Computed values

bare RuAl(110), surface Ru atom (bonded to 6 Al and 4 Ru, and to C and O of the adsorbate; 0.1 Å above the adsorbate-free surface's top heavy atom; one of 3 alike) beside intact adsorbed Mo(CO)6, coverage 1.00 per nm² by r2SCAN ΔSCF on r2SCAN+rVV10 geometries (remark: its lab check passed, but had no case like this; at best metastable, as a reacted form is lower) → binding energy offset of the ruthenium 3d5/2 photoemission peak from the substrate's own peak 0.28 eV, initial-state Ru 3d5/2 chemical shift referenced to the substrate signal 0.35 eV, final-state (screening) contribution to the Ru 3d5/2 binding energy shift from the substrate line -0.07 eV